ScAl₂Si₂ [P-3m1]; AM05; calculated bandgap energy: 0.00 eV
Ba3TaNbO8 [R3m]; DFT (PBEsol); calculated bandgap energy: 4.54 eV
LaPdSi [P-6m2], -1.2% uniaxial strain along [1-100]; hybrid DFT (HSE06); calculated bandgap energy: 0.00 eV
Sr2NiZnN [P4/mmm]; vdW-DF3-opt2; calculated bandgap energy: 0.00 eV